crystal  space group  method  net magnetization [μ_B/atom]
K2HgZn2SnTe6  C2/c, No. 15  r²SCAN+rVV10  0.0
UCo  I213, No. 199  DFT (r2SCAN)  0.0
TlAl3Te5  P213  DFT (r2SCAN)  0.0
CaCr2O7  P21, No. 4  r²SCANh  0.0